Simulation summary

Calculations on Y2CoGe4 (Amm2) with DFT-r2SCAN yield a shear modulus of elasticity of 55.5 GPa, a Young's modulus of elasticity of 139 GPa, a Poisson ratio of 0.25, a density ρ of 6.53 g/cc, an inverse volume compressibility of 91.4 GPa and a universal elastic anisotropy (AU) of 0.13.
With DFT-r2SCAN, we obtain for BiNb2O6 (No. 12) a shear modulus of elasticity of 51.7 GPa, a Young's modulus of elasticity of 136 GPa, a Poisson ratio of 0.32, a density ρ of 6.37 g/cc, an inverse volume compressibility of 124 GPa and a universal elastic anisotropy (AU) of 0.95.
With DFT-r2SCAN, we obtain for Ba3Hf2O5S2 (I4/mmm) a shear modulus of elasticity of 62.4 GPa, a Young's modulus of elasticity of 154 GPa, a Poisson ratio of 0.24, a density ρ of 6.91 g/cc, an inverse volume compressibility of 93.2 GPa and a universal elastic anisotropy (AU) of 0.86.
Calculations on CrPt4CuGa2 (No. 123) with DFT-r2SCAN yield a shear modulus of elasticity of 68.4 GPa, a Young's modulus of elasticity of 185 GPa, a Poisson ratio of 0.35, a density ρ of 15 g/cc, an inverse volume compressibility of 204 GPa and a universal elastic anisotropy (AU) of 0.72.
With DFT-r2SCAN, we obtain for BaNi4As2 (No. 166) a shear modulus of elasticity of 27.8 GPa, a Young's modulus of elasticity of 76.7 GPa, a Poisson ratio of 0.38, a density ρ of 7.54 g/cc, an inverse volume compressibility of 107 GPa and a universal elastic anisotropy (AU) of 44.
Calculations on Y2Cu3Zn (Cm) with DFT-r2SCAN yield a shear modulus of elasticity of 21.0 GPa, a Young's modulus of elasticity of 58.2 GPa, a Poisson ratio of 0.39, a density ρ of 6.65 g/cc, an inverse volume compressibility of 84.2 GPa and a universal elastic anisotropy (AU) of 1.0.
With r2SCAN+rVV10, we obtain for SrLaPSe (No. 160) a shear modulus of elasticity of 37.4 GPa, a Young's modulus of elasticity of 92.5 GPa, a Poisson ratio of 0.24, a density ρ of 4.78 g/cc, an inverse volume compressibility of 58.6 GPa and a universal elastic anisotropy (AU) of 0.51.
With r2SCAN+rVV10, we obtain for Ru2TeSe3 (No. 6) a shear modulus of elasticity of 30.3 GPa, a Young's modulus of elasticity of 75.2 GPa, a Poisson ratio of 0.24, a density ρ of 7.46 g/cc, an inverse volume compressibility of 27.8 GPa and a universal elastic anisotropy (AU) of 5.4.